Computed values

Q: What does GGA-PBE give for a neutral S vacancy in ordered MoS₀.₅Te₁.₅ in P3m1, No. 156 (24-atom supercell, referenced to the pure elements) (remark: doubtful: it includes the strain energy of another functional's geometry)?
A: The E_form is 3.15 eV.

Q: What does SevenNet-l3i5 (machine-learned potential) give for a neutral Cr-on-Au antisite in AuCrS2 in R-3m (32-atom cell, from the pure elements)?
A: The E_form is 0.57 eV.

Q: What does GGA-PBE give for a neutral As antisite on the Cd site in cadmium diarsenide in I4₁22, No. 98 (Cd-rich limit, 24-atom supercell) (remark: doubtful: it includes the strain energy of another functional's geometry)?
A: The E_form is 1.76 eV.

Q: What does DFT-LDA give for a neutral Si vacancy (site 2 of 9) in CSi₃ in Pm, No. 6 (C-rich limit, 24-atom supercell) (remark: doubtful: it includes the strain energy of another functional's geometry)?
A: The E_form is 1.03 eV.